Calculated properties

ordered Mo0.5W0.5Al3 (C2/m, monoclinic) was studied in GGA-PBEsol (remark: doubtful), where its electronic DOS in a window of about ±0.2 eV centered on the Fermi energy equals 0.503 states/eV per atom.
Sn4Zr4CN (C2/m, monoclinic) was studied in r²SCAN, where its electronic DOS in a window of about ±0.2 eV centered on the Fermi energy equals 0.771 states/eV per atom.
Pt5PbGe (P4/mmm, tetragonal) was studied in r²SCAN-L, where its electronic DOS in a window of about ±0.2 eV centered on the Fermi energy equals 0.152 states/eV per atom.
Within GGA-PBEsol, La4RhAu2In (R-3m, rhombohedral) (P = 1.5 GPa) is found to have an electronic DOS in a window of about ±0.2 eV centered on the Fermi energy of 0.717 states/eV per atom.
Within WC, Sr3LaSe4 (Cmmm, orthorhombic) is found to have an electronic DOS in a window of about ±0.2 eV centered on the Fermi energy of 0.295 states/eV per atom.
IrAg2CuAl4 (P3m1, trigonal) (+0.5% biaxial strain parallel to (0001)) was studied in r²SCAN, where its electronic DOS in a window of about ±0.2 eV centered on the Fermi energy equals 0.219 states/eV per atom, its E(ε) − E(0) equals 0.494 meV/atom and its average in-plane stress (tensile positive) equals 1.157 GPa.
Fe4ZnGaN2 (P-6m2, hexagonal) was studied in r²SCAN+rVV10, where its electronic DOS in a window of about ±0.2 eV centered on the Fermi energy equals 0.425 states/eV per atom, its spin polarisation in the vicinity of the Fermi level equals -9.25 % and its maximum local spin moment equals 2.649 Bohr magnetons.
Within r²SCAN+SOC, Ta3W4 (I4/mmm, tetragonal) is found to have an electronic DOS in a window of about ±0.2 eV centered on the Fermi energy of 0.599 states/eV per atom.
AlB2-type molybdenum diboride (ε_biax = +3% in the (11-20) plane, all other strains zero) was studied in WC, where its electronic DOS in a window of about ±0.2 eV centered on the Fermi energy equals 0.534 states/eV per atom, its average electron speed at the Fermi level equals 5.994 10⁵ m/s, its E(ε) − E(0) equals 33.65 meV/atom and its average in-plane stress (tensile positive) equals 19.45 GPa.
Ti2WAl3 (Cmmm, orthorhombic) was studied in LAK, where its electronic DOS in a window of about ±0.2 eV centered on the Fermi energy equals 0.636 states/eV per atom.
HfPdHg2 (P4/mmm, tetragonal) was studied in MS-PBEl, where its electronic DOS in a window of about ±0.2 eV centered on the Fermi energy equals 0.790 states/eV per atom.
Within AM05, Ag2AuIn (P4/mmm, tetragonal) (constrained to the Ni2AuIn lattice) is found to have an electronic DOS in a window of about ±0.2 eV centered on the Fermi energy of 0.244 states/eV per atom and an average electron speed at the Fermi level of 12.98 10⁵ m/s.
Fe3Pt (P4/mmm, tetragonal) was studied in DFT-LDA, where its electronic DOS in a window of about ±0.2 eV centered on the Fermi energy equals 0.954 states/eV per atom, its spin polarisation in the vicinity of the Fermi level equals -58.85 % and its maximum local spin moment equals 2.752 Bohr magnetons. Experimentally, Fe3Pt (Cu3Au type, Pm-3m) has an ordered moment of 2.7 μB (for Fe, 4.2 K, atomically ordered).
Pd4CuIn5 (P3m1, trigonal) (+2% biaxial strain parallel to (0001)) was studied in r²SCAN, where its electronic DOS in a window of about ±0.2 eV centered on the Fermi energy equals 0.409 states/eV per atom, its E(ε) − E(0) equals 0.436 meV/atom and its average in-plane stress (tensile positive) equals 0.452 GPa.
Within optB88-vdW, PbMgSe2 (P4/mmm, tetragonal) is found to have an electronic DOS in a window of about ±0.2 eV centered on the Fermi energy of 0.331 states/eV per atom.
Within DFT-LDA, Ag2Se3 (Immm) (on the lattice of Ag2Te3) is found to have an electronic DOS in a window of about ±0.2 eV centered on the Fermi energy of 0.658 states/eV per atom.
Within r²SCAN+rVV10, Ni2Pd2Cu (Cmcm, orthorhombic) is found to have an electronic DOS in a window of about ±0.2 eV centered on the Fermi energy of 1.008 states/eV per atom, a spin polarisation in the vicinity of the Fermi level of -72.68 % and a maximum local spin moment of 0.959 Bohr magnetons.
Within r²SCAN-L, Co2Pt (P-3m1) (+1% biaxial strain in the (0001) plane) is found to have an electronic DOS in a window of about ±0.2 eV centered on the Fermi energy of 0.870 states/eV per atom, an average electron speed at the Fermi level of 3.861 10⁵ m/s, a spin polarisation in the vicinity of the Fermi level of -62.25 %, a maximum local spin moment of 1.866 Bohr magnetons, an E(ε) − E(0) of 2.709 meV/atom and an average in-plane stress (tensile positive) of 4.027 GPa.
PtAlIn (P4/nmm, tetragonal) was studied in SCAN, where its electronic DOS in a window of about ±0.2 eV centered on the Fermi energy equals 0.376 states/eV per atom.
Ba2InP2 (Cmc2_1, orthorhombic) (ε_biax = +1.5% in the (001) plane, all other strains zero) was studied in GGA-PBEsol (remark: doubtful), where its electronic DOS in a window of about ±0.2 eV centered on the Fermi energy equals 0.330 states/eV per atom.
Within MVS, Ir7Sn (Fm-3m, cubic) (+2.4% strain along [110], no Poisson relaxation) is found to have an electronic DOS in a window of about ±0.2 eV centered on the Fermi energy of 0.676 states/eV per atom.
FeNi2Co2Pt4 (Cm) was studied in GGA-PBEsol, where its electronic DOS in a window of about ±0.2 eV centered on the Fermi energy equals 1.010 states/eV per atom, its spin polarisation in the vicinity of the Fermi level equals -52.19 % and its maximum local spin moment equals 2.897 Bohr magnetons.
Within TPSS, Pb2SnCd2Se5 (I4mm, tetragonal) is found to have an electronic DOS in a window of about ±0.2 eV centered on the Fermi energy of 0.072 states/eV per atom.
Within DFT-LDA, Zr4SnC2Sb (P-6m2, hexagonal) (P = 9 GPa) is found to have an electronic DOS in a window of about ±0.2 eV centered on the Fermi energy of 0.468 states/eV per atom.